DFT results

Ir<sub>2</sub>B (#194) | r2SCAN | crystal density: 18.48 g/cm3 | E<sub>coh</sub> per atom: 6.97 eV per atom | DOS at the Fermi level: 0.604 per eV per atom
MgCuZn<sub>3</sub> (#8) | r2SCAN | crystal density: 6.46 g/cm3 | formation energy with respect to competing phases: 30 meV atom⁻¹ | E<sub>coh</sub> per atom: 2.13 eV per atom | DOS at the Fermi level: 0.24 per eV per atom
TiCrSn<sub>4</sub> (#180) | r2SCAN | crystal density: 7.30 g/cm3 | E<sub>coh</sub> per atom: 3.58 eV per atom | DOS at the Fermi level: 0.60 per eV per atom
tetragonal CuRh<sub>2</sub>O<sub>4</sub> | r2SCAN+U | crystal density: 7.24 g/cm3 | formation energy with respect to competing phases: 26 meV atom⁻¹ | DOS at the Fermi level: 0.23 per eV per atom
La2BiS (P63/mmc) | r2SCAN | crystal density: 6.88 g/cm3 | formation energy with respect to competing phases: 119 meV atom⁻¹ | E<sub>coh</sub> per atom: 5.03 eV per atom | DOS at the Fermi level: 0.61 per eV per atom
MnNb<sub>12</sub>O<sub>11</sub> (#139) | r2SCAN | crystal density: 7.19 g/cm3 | formation energy with respect to competing phases: 242 meV atom⁻¹ | E<sub>coh</sub> per atom: 6.45 eV per atom | DOS at the Fermi level: 0.36 per eV per atom
MgTi<sub>3</sub>O<sub>4</sub> (#146) | r2SCAN+U | crystal density: 4.27 g/cm3 | formation energy with respect to competing phases: 75 meV atom⁻¹ | DOS at the Fermi level: 0.07 per eV per atom
HfVB4 (Pbam) | r2SCAN | crystal density: 8.30 g/cm3 | formation energy with respect to competing phases: 120 meV atom⁻¹ | E<sub>coh</sub> per atom: 6.77 eV per atom | DOS at the Fermi level: 0.27 per eV per atom